Calculated properties

r²SCAN+rVV10 run on tetragonal Cu₃CdS₄ in P4mm finished: density of states within about 0.2 eV of the Fermi level = 0.300 states/eV per atom
PBE+D3(BJ) run on monoclinic GaB₃N₂As₂ in Cm finished: density of states within about 0.2 eV of the Fermi level = 0.143 states/eV per atom
DFT (PBEsol) run on orthorhombic TaTiSiGe in Pmmm, -2% biaxial strain in the (001) plane finished: density of states within about 0.2 eV of the Fermi level = 0.479 states/eV per atom, energy relative to the unstrained cell = 8.005 meV/atom, mean in-plane stress, positive in tension = -3.871 GPa
SCAN run on trigonal Pb₃Ge₅ in P3m1 finished: density of states within about 0.2 eV of the Fermi level = 0.309 states/eV per atom
r2SCAN meta-GGA run on rhombohedral SnSSe in R3m finished: density of states within about 0.2 eV of the Fermi level = 0.274 states/eV per atom, mean Fermi velocity = 5.113 10⁵ m/s
DFT (PBE) run on cubic Co₄MoZr in F-43m finished: density of states within about 0.2 eV of the Fermi level = 1.651 states/eV per atom
DFT-LDA run on PdZn3 in P-6m2, on the lattice of PdAg3 (remark: doubtful) finished: density of states within about 0.2 eV of the Fermi level = 0.410 states/eV per atom, mean Fermi velocity = 6.753 10⁵ m/s
PBE+D3(BJ) run on monoclinic SbGaSe₂Te in Cm, +2.4% uniaxial strain along [001] finished: density of states within about 0.2 eV of the Fermi level = 0.180 states/eV per atom, energy relative to the unstrained cell = 2.424 meV/atom, uniaxial stress, positive in tension = 1.267 GPa